a freestanding HfO2 membrane with (100) faces and 8 cation layers, derived from the polar oIII polymorph (Pca2_1) (top and bottom surfaces each losing 2 O per 25 Å² cell and gaining 2 F per O lost, polar direction c) was studied in r2SCAN on r2SCAN+rVV10 geometries (remark: not checked against measurements), where its γ_surf (mean of both faces, relative to the crystal and free HF and H2O at 0 K) equals -1.24 J m⁻², its E − E_ref (ref.: bulk monoclinic P21/c with isolated HF and H2O at 0 K) equals -182.0 meV per cation, its total energy of the corresponding bulk phase relative to the bulk m-phase (P21/c) equals 61.7 meV per cation, its substitution energy per O replaced with 2 F, relative to the clean slab, with HF as reactant and H2O as by-product (negative if exothermic) equals -2.322 eV and its absolute difference in E_vac between the top and bottom surfaces equals 0.00 eV.
Within HSE06 on r2SCAN+rVV10 geometries, a freestanding ZrO2 membrane with (111) faces and 2 cation layers, derived from the cubic Fm-3m polymorph (pristine surface, fixed symmetry) (remark: not checked against measurements; keeps its phase only while its symmetry is held) is found to have a γ_surf (mean of both faces) of 0.94 J m⁻², a ΔE vs. bulk monoclinic (P21/c) of 824.9 meV per cation and an absolute difference in E_vac between the top and bottom surfaces of 0.00 eV.
Within r2SCAN+rVV10, a freestanding Hf0.5Zr0.5O2 membrane with (111) faces and 2 cation layers, derived from the polar oIII polymorph (Pca2_1) (polar c axis, alternating Hf/Zr planes, 1 × (F⁻ added to the positive face, O → F on the negative face) per 45 Å² surface cell) (remark: not checked against measurements) is found to have a γ_surf (mean of both faces, relative to the crystal and free HF and H2O at 0 K) of 1.02 J m⁻², an E − E_ref (ref.: bulk monoclinic P21/c with isolated HF and H2O at 0 K) of 763.2 meV per cation, a total energy of the corresponding bulk phase relative to the bulk m-phase (P21/c) of 38.7 meV per cation, an energy of reaction of HF with the clean slab to give surface charges and H2O, per charge pair (negative if downhill) of -2.872 eV, a vacuum level offset ΔE_vac (positive polar face minus negative polar face) of 0.53 eV and a ΔIP vs. bare film (bulk VBM reference, mean of both surfaces) of 0.29 eV.